Computed values

Calculations on LaFeGe3 (I4mm) with r2SCAN meta-GGA yield a C11 of 162 GPa, a C12 of 41.8 GPa, a C13 of 52.0 GPa, a C33 of 147 GPa, a C44 of 45.9 GPa and a C66 of 59.7 GPa. Calculations on orthorhombic Ni2Pd3Pt3 (Pmmm, orthorhombic) with r2SCAN meta-GGA yield a magnitude of the Ni spin magnetic moment with spin-orbit coupling of 1.04 Bohr magnetons, a magnitude of the Pd spin magnetic moment with spin-orbit coupling of 0.23 Bohr magnetons, a magnitude of the Pt spin magnetic moment with spin-orbit coupling of 0.28 Bohr magnetons and a total m_s (with SOC) of 3.40 μB per formula unit. Calculations on tetragonal MgNbPd6 (P4/mmm, tetragonal) with r2SCAN meta-GGA yield a cell volume per atom of 15.2 Å³/atom. With r2SCAN+U, we obtain for orthorhombic CeCoF6Rb (Imma, orthorhombic) a maximum spin moment within an atomic sphere of 2.63 Bohr magnetons, an avg. spin splitting (VBM − 1 eV to VBM) of 0.001 eV, a splitting between spin-up and spin-down bands averaged over the bottom 1 eV of empty states of 0.003 eV and an energy of the most stable non-altermagnetic spin configuration with respect to the most stable altermagnetic one of 0.0 meV per magnetic atom. With r2SCAN+U, we obtain for triclinic O5PSnV (P-1, triclinic) a m_e* (24° from a*) of 5.0 m0, an effective mass of electrons (44° from the normal to the a–c plane) of 17 m0 and an electron effective mass m_e* at 30° from c of 33 m0. Calculations on monoclinic C5H9ClN6O2 (P21, monoclinic) with HSE06 hybrid DFT yield a calculated E_g (direct) of 3.85 eV and a calculated band-gap energy (incl. SOC) of 3.79 eV. With r2SCAN+rVV10, we obtain for BaAgScSe3 (Pnma) a V_zz(Ag) of 1.79 ×10²¹ V/m², an EFG asymmetry parameter η at the Ag site of 0.00, a V_zz(Ba) of -2.14 ×10²¹ V/m², an EFG asymmetry parameter η at the Ba site of 0.96, a Ba quadrupolar coupling constant C_Q (absolute value) of 12.2 MHz and a highest Ba NQR frequency of 6.98 MHz. With r2SCAN+U, we obtain for CsBe2TiF8 (P-1) a Be quadrupolar coupling constant C_Q (absolute value) of 0.503 MHz, a highest Be NQR frequency of 0.254 MHz, a V_zz(Ti) of 9.16 ×10²¹ V/m², an EFG asymmetry parameter η at the Ti site of 0.11, a Ti quadrupolar coupling constant C_Q (absolute value) of 54.7 MHz and a highest Ti NQR frequency of 11.7 MHz. Calculations on tetragonal AgIn3La2Zn4 (P-4m2, tetragonal) with r2SCAN meta-GGA yield a lanthanum 5d occupation number per atom of 2.4, an E_F-referenced center of mass of the occupied La 5d partial DOS of -1.87 eV, a lanthanum 4f occupation number per atom of 0.1, an E_F-referenced center of mass of the occupied La 4f partial DOS of -1.32 eV, a silver 4d occupation number per atom of 9.8 and an E_F-referenced center of mass of the occupied Ag 4d partial DOS of -4.85 eV. With r2SCAN+rVV10, we obtain for monoclinic Br8CsCu2Tc (C2/m, monoclinic) a shortest Cu–Br distance of 2.29 Å, a shortest Tc–Br distance of 2.52 Å and a shortest Cs–Br distance of 3.62 Å. With HSE06 hybrid DFT, we obtain for orthorhombic MgO8Pb2Pu (Cmmm, orthorhombic) a calculated band-gap energy of 2.65 eV. With r2SCAN+rVV10, we obtain for the 121Sb Mössbauer spectrum of Sr11CaSb9 (Iba2) a site-averaged isomer shift δ_IS (rel. to InSb) of 0.97 mm/s. With r2SCAN meta-GGA, we obtain for hexagonal BaInSn (P63/mmc, hexagonal) a C_abs/V of a small sphere in water (400–700 nm) of 16 μm²/μm³ and a C_abs/V of a small sphere in water (700–1350 nm) of 4.2 μm²/μm³. With r2SCAN meta-GGA, we obtain for SrTaF7 (P21/m) an E_hull of 0.0 meV/atom, an atomisation energy per atom of 5.60 eV per atom, a ρ_calc of 5.66 g/cm³ and a spin-orbit-corrected formation energy per atom of -3.826 eV per atom. Calculations on Sr3Ce2ZrP6 (C2/m) with r2SCAN+rVV10 yield a cerium 5d occupation number per atom of 2.3, a cerium 4f occupation number per atom of 1.0, a centroid of the occupied Ce 4f PDOS (E_VBM = 0) of -0.62 eV, a zirconium 4d occupation number per atom of 2.7, a phosphorus 3p occupation number per atom of 4.2 and a centroid of the occupied P 3p PDOS (E_VBM = 0) of -1.50 eV. With HSE06 hybrid DFT, we obtain for orthorhombic AgCrS4U (Imma, orthorhombic) a calculated E_g (direct) of 1.33 eV.